Computed values

* non-crystalline SiO₂ carrying 4.1 OH per nm² of surface, Cl atom (in Cl3Ta; bonded to Ta; accepting an H bond from O; Cl-Ta 2.37 Å) of the adsorbed product of the step O-H* + O-TaCl4* → (O)2TaCl3* + HCl (earlier: TaCl5 binds at O-H and loses Cl as HCl), coverage 0.69 per nm²: HSE06 ΔSCF on r²SCAN+rVV10 geometries (remark: not checked against measurements; one small patch, and a learned potential made the glass; the surface is metastable, as it has a lower form; the product may have lower forms) Cl 2p3/2 binding energy shift relative to the average over inequivalent Cl atoms bonded to Ta in gas-phase TaCl₅ -1.08 eV
* hydroxylated α-Al₂O₃(0001) surface with 15.3 bridging OH groups per nm², Cl atom (in ClHf; bonded to Hf) of the adsorbed product of the step O-H* + (O)2HfCl2* → (O)3HfCl* + HCl (earlier: HfCl4 binds at O-H and loses Cl as HCl, then the grafted group loses Cl as HCl to another O-H), coverage 0.73 per nm²: PBEsol ΔSCF on r²SCAN+rVV10 geometries (remark: not checked against measurements; the product may have lower forms) Cl 2p3/2 binding energy shift relative to Cl bonded to Hf in gas-phase HfCl₄ -3.14 eV